Calculated properties

According to r2SCAN, In3AlP4 (R-3m) (-1.5% uniaxial strain along [0001]) has a lattice constant a of 3.827 Å, a lattice constant c of 36.83 Å, a density of 5.282 g/cm³, a mean distance to the nearest neighbour of 2.661 Å, a shortest distance from P to its first shell of neighbours of 2.568 Å and a longest distance from P to its first shell of neighbours of 2.764 Å.

At the r2SCAN level, tetragonal Hf₂MoIn (#123) shows a lattice constant a of 3.447 Å, a lattice constant c of 6.697 Å, a density of 11.85 g/cm³ and a mean distance to the nearest neighbour of 2.911 Å.

According to r2SCAN, tetragonal PtPd₅As (#123) has a lattice constant a of 3.960 Å, a lattice constant c of 7.011 Å, a density of 12.12 g/cm³, a mean distance to the nearest neighbour of 2.570 Å, a shortest distance from As to its first shell of neighbours of 2.479 Å and a longest distance from As to its first shell of neighbours of 2.479 Å.

At the r2SCAN level, orthorhombic AlNb₂Mo (#71) shows a lattice constant a of 3.374 Å, a lattice constant b of 4.518 Å, a lattice constant c of 8.842 Å, a density of 7.607 g/cm³, a mean distance to the nearest neighbour of 2.709 Å and a shortest distance from Mo to another atom of 2.672 Å.

According to HSE06+D3, trigonal In₇GaSe₅S₃ (#156) has a lattice constant a of 3.931 Å, a lattice constant c of 33.82 Å, a density of 5.005 g/cm³, a mean distance to the nearest neighbour of 2.573 Å, a shortest distance from Se to its first shell of neighbours of 2.616 Å and a longest distance from Se to its first shell of neighbours of 2.618 Å.

At the r2SCAN level, rhombohedral Y₆IrO₁₂ (#148) ([0001] axis strained uniaxially by +1.5%) shows a lattice constant a of 9.724 Å, a lattice constant c of 9.471 Å, a density of 5.894 g/cm³, a mean distance to the nearest neighbour of 2.102 Å, a shortest distance from O to its first shell of neighbours of 1.959 Å and a longest distance from O to its first shell of neighbours of 2.302 Å.

According to HSE06, rhombohedral In₃Ga₄P₄As₃ (#160) has a lattice constant a of 4.058 Å, a density of 4.859 g/cm³ and a mean distance to the nearest neighbour of 2.449 Å.

According to HSE06, monoclinic CaOF (#12) (+3.6% biaxial strain parallel to (001)) has a lattice constant a of 6.661 Å, a lattice constant b of 4.068 Å, a lattice constant c of 6.128 Å, a density of 3.036 g/cm³, a mean distance to the nearest neighbour of 2.053 Å and a shortest distance from Ca to its first shell of neighbours of 2.337 Å.

According to r2SCAN, C11b Cr₂Al (#139) ([001] axis strained uniaxially by +1.5%) has a lattice constant a of 2.918 Å, a lattice constant c of 8.767 Å, a density of 5.825 g/cm³, a mean distance to the nearest neighbour of 2.444 Å, a shortest distance from Al to its first shell of neighbours of 2.628 Å and a longest distance from Al to its first shell of neighbours of 2.918 Å. As measured, unstrained Cr2Al (tetragonal, I4/mmm) has a = 2.998, c = 8.63 Å. As measured, unstrained Cr2Al (I4/mmm) has a density of 5.633 g/cm³ (X-ray).

According to PBEsol, cubic TaFe₄Au (#216) has a lattice constant a of 6.696 Å, a density of 13.30 g/cm³ and a mean distance to the nearest neighbour of 2.496 Å.

According to r2SCAN, tetragonal PtZn₈ (#139) has a lattice constant a of 8.164 Å, a lattice constant c of 3.785 Å, a density of 9.453 g/cm³, a mean distance to the nearest neighbour of 2.695 Å, a shortest distance from Zn to its first shell of neighbours of 2.691 Å and a longest distance from Zn to its first shell of neighbours of 2.729 Å.

According to r2SCAN, orthorhombic Sr₂IrPtGa₄ (#38) (-0.75% biaxial strain parallel to (001)) has a lattice constant a of 7.328 Å, a lattice constant b of 4.128 Å, a lattice constant c of 11.33 Å, a density of 8.152 g/cm³, a mean distance to the nearest neighbour of 2.686 Å and a shortest distance from Ir to its first shell of neighbours of 2.545 Å.